Crystal & Functional & Remark & Result \\
\hline
the gas-phase ion-pair formation e⁻ + SiH(NHtBu) → Si(NHtBu)⁺ + H⁻ + e⁻ & PBE0-D3(BJ)//ωB97X-D3(BJ) & not checked against measurements & thermodynamic threshold energy at 0 K 8.77 eV \\
gas-phase reaction Ni(C2H4)(CO)3 → Ni(C2H4)(CO)2 + CO & a collision-limit estimate on PBE0-D3(BJ) & not checked against measurements & upper-bound log10 k(p→∞) at 200 °C, with k in s⁻¹ 9.7; upper-bound log10 k(p→∞) at 300 °C, with k in s⁻¹ 11.0; upper-bound log10 k(p→∞) at 400 °C, with k in s⁻¹ 12.0 \\